LaRuFeSi₂(100) surface in #119, slab thickness = 8.2 Å; r2SCAN meta-GGA; magnetic moment: 0.31 μB per atom
CrBr2 in P42/mnm; r2SCAN meta-GGA; magnetic moment: 1.33 μB per atom
InMnI₃, (110)-oriented slab, approximately 8 Å thick, indexed in the ordered unit cell, with Br on the outermost I sites; HSE12; magnetic moment: 1.00 μB per atom
CoPd₃(110) surface in #123, slab thickness = 3.8 Å; DFT (PBEsol); magnetic moment: 0.74 μB per atom
ScTa₄Fe₅(101) surface in #123, slab thickness = 8.9 Å; DFT (PBEsol); magnetic moment: 0.35 μB per atom
MnGe2 in Fmmm; HSE12s; magnetic moment: 1.05 μB per atom
VBiO₃(100) surface in #62, slab thickness = 5.6 Å; HSE12; magnetic moment: 0.40 μB per atom
Fe₄Al₃(101) surface in #139, slab thickness = 8.7 Å; r2SCAN meta-GGA; magnetic moment: 1.45 μB per atom
Ta₂MnRu in #123; r2SCAN meta-GGA; magnetic moment: 0.00 μB per atom
Ni₃Fe(112̄0) surface in #166, slab thickness = 3.7 Å; DFT (PBEsol); magnetic moment: 1.28 μB per atom
Mo₄CoGaSe₂S₆ in #160; r2SCAN meta-GGA; magnetic moment: 0.14 μB per atom
FeZn2 in Cmcm; HISS; magnetic moment: 0.89 μB per atom
ThCrS3 in Pnma, (001) surface, 5.8 Å film; DFT (PBEsol) (remark: not the ground state); magnetic moment: 0.77 μB per atom
Fe2HfF8 in I-42m, (110) surface, 10.4 Å film; DFT (PBEsol) (remark: doubtful: the cell isn't fully relaxed); magnetic moment: 0.73 μB per atom
GdFe₂B₂(100) surface in #139, slab thickness = 5.4 Å; PBEsol+SOC; magnetic moment: 1.88 μB per atom
Co₂Cu₂Al(001) surface in #139, slab thickness = 21.3 Å; HSE06 hybrid DFT; magnetic moment: 0.61 μB per atom
Zn₃CoF₈ in #12; DFT-LDA; magnetic moment: 0.25 μB per atom
Mn₂Rh₃Ge, (010)-oriented slab, approximately 13 Å thick, indexed in the ordered unit cell, with Cr on the outermost Mn sites; HSE06 hybrid DFT; magnetic moment: 1.51 μB per atom
CsKNaUCl₆ in #216; HISS; magnetic moment: 0.30 μB per atom
KFeCl₄(001) surface in #14, slab thickness = 14.6 Å; HSEsol; magnetic moment: 0.83 μB per atom
Sc₂Co₃Al, (101̄0)-oriented slab, approximately 9 Å thick, indexed in the ordered unit cell, with Fe on the outermost Co sites; HSE06 hybrid DFT; magnetic moment: 0.73 μB per atom
MnNi₄Si₂Ge₄ in #121; r2SCAN+rVV10; magnetic moment: 0.40 μB per atom
Ti2VSn2S10 in C2/m; r2SCAN+D3(BJ); magnetic moment: 0.07 μB per atom
Ni₂PtF₈(001) surface in #12, slab thickness = 8.3 Å; HISS (remark: not the ground state); magnetic moment: 0.36 μB per atom